rev-vdW-DF2 gives the surface reaction BBB_ads → B2_ads + B_ads on single-crystal Ru(10-15) a B–B distance at the transition state (breaking bond) of 1.93 Å, a rigid-slab imaginary frequency at the first-order saddle point, given as a positive number of 57 1/cm, a Bader charge on the adsorbate in the transition state (net) of -0.19 e and a ZPE correction to the forward barrier of 0.00 eV.